Simulation summary

Task: estimate the DFT-PBE result for Ge$_{5}$SiN$_{8}$ [I$\bar{4}$] (sheared by +4.5% between the [100] and [001] axes).
Answer: calculated E$_{g}$ (direct) 1.859 eV

Q: What does DFT-PBEsol give for Fe2CoNiB4 [Pm] (-0.5% biaxial strain in the (100) plane)?
A: The net magnetic moment μ is 0.14 μ_B/atom.

Task: estimate the TPSS result for hexagonal WC [P$\bar{6}$m2].
Answer: D(E) averaged from about 0.2 eV below to about 0.2 eV above E$_{F}$ 0.142 states/eV per atom

Task: estimate the LAK result for Nb2TiTaO8 [Pmmm] (on the lattice of Nb2TiVO8).
Answer: calculated E$_{gap}$ 0.00 eV

Measurements on YMnO3 (hexagonal, P63cm) find a saturation moment per atom of 0.04 μB (in a saturating field, average per Mn over oxygen-deficient strained film on Al2O3 with coexisting ferromagnetic and antiferromagnetic regions, SQUID magnetometry).
Q: What does DFT-PBE give for YMnO$_{3}$ [P6$_{3}$/mmc] (in the ScMnO$_{3}$ lattice)?
A: The net magnetic moment μ is 0.76 μ_B/atom.

Q: What does DFT-PBE give for CuTa$_{3}$O$_{8}$ [Pmmn] (remark: doubtful)?
A: The direction-averaged hole mass m$_{h}$ (harmonic mean) is 5.627 m_0.

Q: What does PBE0@PBE give for Hf$_{3}$ZrO$_{8}$ [Cmmm] (at 7.5 GPa)?
A: The calculated E$_{g}$ (direct) is 6.191 eV.

Task: estimate the DFT-PBEsol result for RbCdSb [P4/nmm].
Answer: polycrystalline shear modulus in the Voigt-Reuss-Hill approximation 12.17 GPa, isotropic Young's modulus in the Voigt–Reuss–Hill (VRH) scheme 30.99 GPa, elastic stiffness c11 48.48 GPa, elastic stiffness c12 11.78 GPa, elastic stiffness c13 13.92 GPa and elastic stiffness c33 31.78 GPa